Calculated properties

formula & space group & theory & remark & energy of formation [eV per atom] \\
\hline
Mg$_2$BeS$_2$Te & Cmc2$_1$ & r²SCAN & - & -1.24 \\
KGeBi & P6$_3$mc & GAM & - & -0.10 \\
C$_{20}$H$_{10}$I$_8$O$_4$ & P-1 & SevenNet-l3i5+D3(BJ) (machine-learned potential) & - & -0.13 \\
CdAu5P & P4/mmm & HSE & doubtful: it includes the strain energy of another functional's geometry & 0.04 \\